Crystal; Case; Method; Remark; Result
SiH3CH3* dissociation to SiH2CH3* and H* on the Ni/Si-terminated NiSi(111) surface at a preadsorbed Cl coverage of 6.9 nm⁻²; slab area 1.16 × 10⁻¹⁴ cm² per cell; rev-vdW-DF2; "this method missed its lab check on clean surfaces' barriers; the layer rearranges into a higher form than its reference, and a lower one may exist; the saddle has no imaginary mode on a rigid slab; the surface itself rearranges"; reverse activation barrier from the separately adsorbed products 0.56 eV
reaction SiH2Cl2* → SiHCl2* + H* on Si-terminated CoSi2(111) precovered with 2.7 Me-amd per nm²; 1.49 nm² cell, Me-amd: N,N'-dimethylacetamidinate; RPBE//rev-vdW-DF2; "the layer rearranges into a lower form than its reference; the layer has a lower arrangement that the search missed"; reverse activation barrier from the separately adsorbed products 0.69 eV
dissociation of adsorbed O2 into 2 O adatoms on Ir(111) at an acetylacetonate coverage of 3.1 nm⁻²; 1.61 nm² cell, acac: acetylacetonate; optB88-vdW//rev-vdW-DF2; "the same calculation in rev-vdW-DF2 missed its lab check on clean surfaces' barriers; the layer rearranges into a lower form than its reference; the layer has a lower arrangement that the search missed; counts from the reactant's rearranged layer; the search may have missed a lower arrangement of the layer"; reverse activation barrier from the separately adsorbed products 2.26 eV
the reaction NH3* + F* → NH2* + HF* on Rh(111) precovered with 11.9 F per nm²; 1.01 nm² cell; RPBE//rev-vdW-DF2; "an adsorbed state may be short-lived; the layer rearranges into a higher form than its reference, and a lower one may exist; the barrier may be too high, as the path starts above the reactants' lowest state; the saddle has no imaginary mode on a rigid slab"; reverse activation barrier from the separately adsorbed products 1.50 eV
the reaction H2* → 2 H* on Mo(321) precovered with 6.3 I per nm²; 1.11 nm² cell; RPBE//rev-vdW-DF2; "getting through the layer probably has a higher barrier; the saddle is mainly another motion than the bond's breaking"; "reverse activation barrier from the separately adsorbed products 1.16 eV; energy of the transition state relative to the gas-phase reactant 0.25 eV"
reaction SiH3CH3* → CH3* + SiH3* on Si-terminated Mo3Si(110) precovered with 7.4 CH3 per nm²; slab area 1.35 × 10⁻¹⁴ cm² per cell; optB88-vdW//rev-vdW-DF2; "the same calculation in rev-vdW-DF2 missed its lab check on clean surfaces' barriers; the layer rearranges into a lower form than its reference; the layer has a lower arrangement that the search missed; the layer rearranges into a higher form than its reference, and a lower one may exist"; reverse activation barrier from the separately adsorbed products 0.33 eV
reaction SiH4* + F* → SiH3* + HF* on Si-terminated IrSi(011) (axes b < a < c) precovered with 5.1 F per nm²; slab area 1.57 × 10⁻¹⁴ cm² per cell; rev-vdW-DF2; "this method missed its lab check on clean surfaces' barriers; the barrier may be too high, as the path starts above the reactants' lowest state; DFT didn't follow the whole path"; reverse activation barrier from the separately adsorbed products 2.20 eV
reaction SiH2I2* → SiHI2* + H* on Si-terminated tetragonal MoSi2(112) precovered with 1.8 C6H6 per nm²; slab area 1.65 × 10⁻¹⁴ cm² per cell; rev-vdW-DF2; "this method missed its lab check on clean surfaces' barriers; an adsorbed state may be short-lived"; reverse activation barrier from the separately adsorbed products 1.23 eV
elementary step H2O* → OH* + H* on CH3-covered Ru(0001) with 6.9 preadsorbed CH3 per nm²; slab area 1.02 × 10⁻¹⁴ cm² per cell; RPBE//rev-vdW-DF2; -; "reverse activation barrier from the separately adsorbed products 0.78 eV; energy of the transition state less that on the clean surface, both relative to the gas 0.08 eV"
Si2H6* + Cl* -> SiH3SiH2* + HCl* on Co/Si-terminated CoSi(100), Cl precoverage 8.5 per nm²; slab area 1.17 × 10⁻¹⁴ cm² per cell; rev-vdW-DF2; "this method missed its lab check on clean surfaces' barriers; the surface itself rearranges; the layer rearranges into a higher form than its reference, and a lower one may exist"; reverse activation barrier from the separately adsorbed products 1.39 eV
CH2CHCH* → CHCHCH* + H* on δ-Ni2Si(100) (b < a < c), Ni-terminated, 15.3 Si nm⁻² precoverage; slab area 1.05 × 10⁻¹⁴ cm² per cell; r2SCAN+rVV10//rev-vdW-DF2; the same calculation in rev-vdW-DF2 missed its lab check on clean surfaces' barriers; "reverse activation barrier from the separately adsorbed products 1.37 eV; energy of the transition state less that on the clean surface, both relative to the gas 0.69 eV"
surface reaction CH2CHCH(ads) → CH2CCH(ads) + H(ads) on Al/Rh-terminated RhAl(110) initially covered with Al(CH3) at 5.9 per nm²; slab area 1.01 × 10⁻¹⁴ cm² per cell; rev-vdW-DF2; "this method missed its lab check on clean surfaces' barriers; an adsorbed state may be short-lived; the barrier may be far too high, as the path may not begin at the reactant's lowest pose; the layer rearranges into a higher form than its reference, and a lower one may exist; only an estimate, as no saddle converged"; reverse activation barrier from the separately adsorbed products 0.89 eV
the reaction H2* → 2 H* on Al/Co-terminated CoAl(110) precovered with 14.3 Al per nm²; 0.91 nm² cell; optB88-vdW//rev-vdW-DF2; the same calculation in rev-vdW-DF2 missed its lab check on clean surfaces' barriers; "reverse activation barrier from the separately adsorbed products 1.60 eV; energy of the transition state relative to the gas-phase reactant 0.63 eV"
reaction WOCl4* + Si* → WOCl3* + SiCl* on Si-terminated tetragonal WSi2(112) precovered with 12.1 O per nm²; slab area 1.24 × 10⁻¹⁴ cm² per cell; r2SCAN+rVV10//rev-vdW-DF2; "the same calculation in rev-vdW-DF2 missed its lab check on clean surfaces' barriers; the surface itself rearranges; the layer rearranges into a higher form than its reference, and a lower one may exist; an adsorbed state may be short-lived; the barrier may be far too high, as the path may not begin at the reactant's lowest pose; may include a further rebuilding of the surface; a lower path may have been missed"; reverse activation barrier from the separately adsorbed products 4.83 eV
reaction SiH3Cl* → SiH2Cl* + H* on Si-terminated MnP-type RhSi(011) (axes b < a < c) precovered with 4.4 PF3 per nm²; slab area 1.58 × 10⁻¹⁴ cm² per cell; RPBE//rev-vdW-DF2; -; reverse activation barrier from the separately adsorbed products 0.29 eV
the reaction SiH2Cl2* → SiH2Cl* + Cl* on Si-terminated TaSi2(10-12) precovered with 3.9 N(CH3)2 per nm²; 1.53 nm² cell; RPBE//rev-vdW-DF2; "the layer rearranges into a higher form than its reference, and a lower one may exist; further bonds break past the saddle"; "reverse activation barrier from the separately adsorbed products 1.06 eV; energy of the transition state relative to the gas-phase reactant 1.91 eV"